[DFT-HSE06] tetragonal NbRh₂Cu in P4/mmm: elastic tensor component C13 = 201.0 GPa, elastic tensor component C33 = 360.0 GPa, elastic tensor component C44 = 131.0 GPa, Poisson's ratio (Voigt–Reuss–Hill average) = 0.303, aggregate compressional wave velocity VP = 5.987 km/s, S-wave velocity of the polycrystalline material = 3.183 km/s
[PET-OMat-S (machine-learned potential)] tetragonal Ti₅WAu₂ in P4̄m2: elastic tensor component C44 = 58.89 GPa, Poisson's ratio (Voigt–Reuss–Hill average) = 0.298, aggregate compressional wave velocity VP = 4.958 km/s, S-wave velocity of the polycrystalline material = 2.660 km/s, ΘD (elastic) = 347.5 K
[B3LYP] trigonal ZrP₂O₆F₂ in P3̄m1, biaxially strained by +3% in the (0001) plane, cell otherwise fixed: calculated energy band gap = 5.91 eV
[SOGGA] MgGeN2 in R-3m (remark: without LO-TO splitting): ω_max(Γ) = 955 cm⁻¹
[DFT-PBEsol] orthorhombic PbMg₂ZnSeTe₃ in Amm2, using the HgMg₂ZnSeTe₃ cell parameters (remark: without LO-TO splitting): ω_max(Γ) = 290 cm⁻¹
[DFT-PBEsol] rhombohedral Sc₂GaAl₃ in R3̄m (remark: without LO-TO splitting): ω_max(Γ) = 459 cm⁻¹
[MACE-MPA-0 (machine-learned potential)] tetragonal Lu₂PdAg in P4/mmm: lowest zone-center optical phonon frequency (negative if imaginary) = 56.02 cm⁻¹
[SG4] TaNbFe in Imma: atomic volume = 15.2 Å³/atom
[SevenNet-0 (machine-learned potential)] monoclinic CrGaNbVO₈ in Cm: atomic volume = 12.8 Å³/atom
[optB88-vdW] TaNb2N3 in Amm2: electronic DOS in a window of about ±0.2 eV centered on the Fermi energy = 0.090 states/eV per atom
[r²SCAN+D3(BJ)-ATM] trigonal Sc₂GaAl₃P₆ in P31m: average electron effective mass = 1.36 m_e
[PET-OMat-S (machine-learned potential)] tetragonal RhCo₃Zn₄ in P4/mmm (remark: without LO-TO splitting): ω_max(Γ) = 265 cm⁻¹
[HSE06+BSE] β-Ga₂O₃ in C2/m: real part of the complex refractive index at 589 nm with excitonic effects = 1.984; vs observed: refractive index = 1.93
[DFT-HSE06] hexagonal Y₃IrNi₂Al₃ in P6̄2m: electronic DOS in a window of about ±0.2 eV centered on the Fermi energy = 0.575 states/eV per atom
[DFT-HSE06] hexagonal Zr₂Ag₂AlGa in P6̄m2: atomic volume = 18.5 Å³/atom
[RS-DDH] cubic Cs₂KAlCl₆ in Fm3̄m: calculated min. direct gap = 7.879 eV
[HSEsol] monoclinic Al₅Sb₃As₂ in Cm, biaxially strained by +2.25% in the (001) plane, cell otherwise fixed: calculated energy band gap = 1.66 eV
[DFT (LDA)] cubic LiBC₄N₄ in P4̄3m: ⟨ε∞⟩ = 2.192, n_avg (long-wavelength limit, mean over directions) = 1.481, double refraction (ne − no) = 0.000
[DFT (LDA)] monoclinic LuAlO₃ in P2₁/m: ΔEf = -3.61 eV/atom
[MACE-MPA-0 (machine-learned potential)] NiAuAg2 in R3m: ΔEf = 0.13 eV/atom
[PET-MAD-S 1.6 (machine-learned potential)] tetragonal BaGa₂Po₄ in I422: Voigt–Reuss–Hill shear modulus = 12.90 GPa, modulus of elasticity (Hill average) = 32.68 GPa, elastic tensor component C11 = 34.40 GPa, elastic tensor component C12 = 16.74 GPa, elastic tensor component C13 = 15.21 GPa, elastic tensor component C33 = 49.29 GPa
[DFT-PBEsol] CdGeBr6 in R-3: atomic volume = 27.3 Å³/atom
[DFT-HSE06] tetragonal CsK₄CuO₂S in P4/mmm (remark: without LO-TO splitting): ω_max(Γ) = 632 cm⁻¹
[evGW0@PBEsol] MgY4Se7 in Cm: calculated energy band gap = 1.59 eV
[MGGAC] CaFe2O4-type SrIn₂O₄, +2.4% [001] uniaxial strain, lateral dimensions fixed: calculated energy band gap = 2.84 eV; vs observed: unstrained SrIn2O4 (tunnel structure, Pnma): band gap = 3.6 eV
[DFT-HSE06] SnGeSi in C2/m: atomic volume = 25.4 Å³/atom
[optB88-vdW] La3As2Sb in P-3m1: calculated energy band gap = 0.00 eV
[r²SCAN-L] trigonal Cu₃O in P3̄1m: calculated energy band gap = 0.00 eV
[DFT-HSE06] In3GaBi4 in I-42m (remark: doubtful: it includes the strain energy of another functional's geometry): ΔEf = -0.06 eV/atom
[SCAN] tetragonal In₂GaP₃ in I4̄m2, biaxially strained by -2.25% in the (001) plane, cell otherwise fixed: calculated energy band gap = 1.38 eV
[WC] cubic ScMnRhPt in F4̄3m: net spin moment = 1.16 μ_B/atom
[DFT-PBEsol] orthorhombic La₂B₃C in Imm2 (remark: without LO-TO splitting): ω_max(Γ) = 742 cm⁻¹